Calculated properties

* Si$_{3}$N$_{4}$/Al$_{0.25}$Ga$_{0.75}$N system (polar Al$_{0.25}$Ga$_{0.75}$N orientations), N dangling bond (backed by three Ga) (charge -1; 1.0 Å into the Al0.25Ga0.75N from the interface at the N face (000-1) of Al0.25Ga0.75N; nearest its centre are N at 0.0 Å, Ga at 1.8 Å and Ga at 1.8 Å) in a stack: PBEsol on HSE06 geometries (remark: atoms' shifts narrowly missed their lab check; one small model of the interface) initial-state N 1s binding-energy shift caused by the defect (one atom 0.0 Å from the defect's centre) -1.83 eV, initial-state Ga 2p binding-energy shift caused by the defect (mean over 2 atoms 1.8 Å from the defect's centre) -0.86 eV, initial-state Ga 2p binding-energy shift caused by the defect (one atom 1.9 Å from the defect's centre) -0.83 eV, initial-state Ga 2p binding-energy shift caused by the defect (one atom 3.0 Å from the defect's centre) -0.49 eV, initial-state N 1s binding-energy shift caused by the defect (one atom 3.0 Å from the defect's centre) -0.57 eV, initial-state N 1s binding-energy shift caused by the defect (mean over 2 atoms 3.1 Å from the defect's centre, the lower in value of 2 sorts there) -0.58 eV
* HfO$_{2}$ layer on the (0001) surface of GaN, N dangling bond (backed by three Ga) (charge -1; 1.1 Å into the GaN from the interface at the N face (000-1) of GaN; nearest its centre are N at 0.0 Å, Ga at 1.8 Å and Ga at 1.9 Å) in a stack: PBEsol on HSE06 geometries (remark: atoms' shifts narrowly missed their lab check; one small model of the interface) initial-state N 1s binding-energy shift caused by the defect (one atom 0.0 Å from the defect's centre) -1.40 eV, initial-state Ga 2p binding-energy shift caused by the defect (one atom 1.8 Å from the defect's centre) -0.56 eV, initial-state Ga 2p binding-energy shift caused by the defect (mean over 2 atoms 1.9 Å from the defect's centre) -0.61 eV, initial-state O 1s binding-energy shift caused by the defect (one atom 3.0 Å from the defect's centre) -0.16 eV, initial-state Ga 2p binding-energy shift caused by the defect (one atom 3.0 Å from the defect's centre) -0.34 eV, initial-state N 1s binding-energy shift caused by the defect (mean over 3 atoms 3.1 Å from the defect's centre, the 3rd highest in value of 3 sorts there) -0.38 eV
* SiO2 on the polar faces of Al0.25Ga0.75N, N dangling bond (backed by two Al and one Ga) (charge -1; 1.1 Å into the Al0.25Ga0.75N from the interface at the N face (000-1) of Al0.25Ga0.75N; nearest its centre are N at 0.0 Å, Al at 1.8 Å and Al at 1.8 Å) in a stack: PBEsol on HSE06 geometries (remark: atoms' shifts narrowly missed their lab check; one small model of the interface) initial-state N 1s binding-energy shift caused by the defect (one atom 0.0 Å from the defect's centre) -2.12 eV, initial-state Al 2p binding-energy shift caused by the defect (mean over 2 atoms 1.8 Å from the defect's centre) -0.97 eV, initial-state Ga 2p binding-energy shift caused by the defect (one atom 1.9 Å from the defect's centre) -0.90 eV, initial-state Ga 2p binding-energy shift caused by the defect (one atom 2.7 Å from the defect's centre) -0.61 eV, initial-state N 1s binding-energy shift caused by the defect (mean over 2 atoms 2.9 Å from the defect's centre, the lower in value of 2 sorts there) -0.69 eV, initial-state N 1s binding-energy shift caused by the defect (one atom 2.9 Å from the defect's centre, the higher in value of 2 sorts there) -0.63 eV